DFT results

Task: estimate the rev-vdW-DF2 result for TiCl₄ on an otherwise clean Pt(111) surface (coverage 0.94 per nm², intact).
Answer: shortest adsorbate–surface Ti–Pt distance 2.38 angstrom